Simulation summary

HSE06 (relaxed in HSE06) gives interstitial O in amorphous InGaZnO4 (at a site where it rests at charge 0 as a peroxide ion, with O bonded to In at 2.22 Å, and O bonded to Ga at 1.92 Å, Ga at 2.08 Å, In at 2.39 Å) (remark: a learned potential made the glass; not checked against measurements, and a related check on crystals missed; one site in one model; includes a lasting rearrangement of the glass) a (0/−) thermodynamic transition level below the conduction band edge of 1.10 eV, a (−/2−) thermodynamic transition level below the conduction band edge of 1.35 eV, a (0/2−) thermodynamic transition level above the valence band edge of 1.51 eV, a (0/−) thermodynamic transition level above the valence band edge of 1.63 eV and a (−/2−) thermodynamic transition level above the valence band edge of 1.38 eV.